DFT results

- orthorhombic ordered BaCd0.5Hg0.5O2 (Pmn21, orthorhombic): MACE-MPA-0 (machine-learned potential) VRH shear modulus G 28.81 GPa, E_Hill 73.40 GPa, ν_H 0.274, aggregate compressional wave velocity V_P 3.538 km/s, transverse acoustic velocity v_T in polycrystalline form 1.976 km/s, Debye temperature from elastic wave velocities 248.4 K
- monoclinic ordered In0.6Ga0.2Al0.2Sb (Cm, monoclinic): PET-OMat-S+D3(BJ) (machine-learned potential) VRH shear modulus G 21.27 GPa, E_Hill 55.10 GPa